Simulation summary

## rhombohedral As$_{4}$Ga$_{3}$In$_{2}$N (space group R3m)
SevenNet-l3i5+D3(BJ) (machine-learned potential) results
G$_{H}$: 22.22 GPa
VRH Young's modulus: 59.25 GPa
single-crystal elastic constant C11: 88.17 GPa
single-crystal elastic constant C12: 41.37 GPa
single-crystal elastic constant C13: 39.01 GPa
single-crystal elastic constant C33: 122.9 GPa